ZrSi2 (Fddd) | PBE | net magnetization 0.0 μ_B/atom
cerium iridium osmium oxide CeIr4Os3O12 (P-1, No. 2) | r²SCAN+U (remark: the magnetic order is undecided) | largest atomic magnetic moment 1.40 μ_B | magnetic polarization J 0.21 T
potassium manganese oxide KMn3O6 (Cmcm, No. 63) | PBE | V/N 14 Å³/atom
strontium chromium nitride Sr2CrN3 (P-1, No. 2) | r2SCAN | ρ 4.79 g/cc | E_hull (compound itself excluded from the hull) -17 meV atom⁻¹ | cohesion energy 4.67 eV per atom
BaNiF5 (P42/mmc) | r²SCAN+U | largest atomic magnetic moment 0.90 μ_B | magnetic polarization J 0.00 T | energy of the lowest non-ferromagnetic order relative to the ferromagnetic state -82.3 meV per magnetic atom
potassium sodium titanium sulfide K2Na2TiS4 (P-4, No. 81) | r2SCAN | net magnetization 0.0 μ_B/atom
manganese tin antimonide Mn2SnSb (P63/mmc, No. 194) | r2SCAN | net magnetization 0.0 μ_B/atom
Al2SiCN2 (Cmc21, No. 36) | GW (G0W0 from r²SCAN) | theoretical E_gap 5.0 eV